Formula	Space group	Functional	Mean distance between the bromine site and the 6 closest atoms [Å]
RbK₂NaBr₄	P2/m	DFT (r2SCAN)	3.280